When orthorhombic SiP (space group Cmc21) is calculated with r2SCAN+rVV10, the hole mass parallel to the c-axis is 0.71 m₀, the hole effective mass along a is 1.5 m₀ and the hole eff. mass (b direction) is 2.0 m₀.
We ran r2SCAN+rVV10 on monoclinic Tl2TbHoS4 (space group P2/m) and found that its hole effective mass mh* normal to the (001) plane is 0.20 m₀, its hole eff. mass (b direction) is 0.60 m₀ and its hole effective mass along a is 0.60 m₀.
When orthorhombic CaAcSnN3 (space group Pmmn) is calculated with r²SCAN, the hole eff. mass (b direction) is 0.26 m₀, the hole effective mass along a is 2.2 m₀ and the hole mass parallel to the c-axis is 19 m₀.
We ran r²SCAN on BaTe4O9 (space group C2/c) and found that its hole eff. mass (b direction) is 1.2 m₀, its effective hole mass along a direction tilted 17° from the c axis is 6.7 m₀ and its hole effective mass at 17° from the a* axis is 11 m₀.
We ran r²SCAN on orthorhombic BaCaGe (space group Pnma) and found that its hole eff. mass (b direction) is 0.54 m₀, its hole effective mass along a is 1.1 m₀ and its hole mass parallel to the c-axis is 2.8 m₀.
When monoclinic Cu2In2O5 (space group P2/c) is calculated with r²SCAN, the hole mass parallel to the c-axis is 2.9 m₀, the hole eff. mass (b direction) is 12 m₀ and the mh* normal to the bc plane is 39 m₀.
We ran r2SCAN+rVV10 on monoclinic C2H9BKN (space group P21/c) and found that its hole mass parallel to the c-axis is 3.8 m₀ and its hole eff. mass (b direction) is 10 m₀.
We ran r2SCAN+rVV10 on C16H10F4I2N6O2 (space group P-1) and found that its hole effective mass mh* at 4° from [100] is 1.6 m₀ and its mh* (6° from b*) is 7.2 m₀.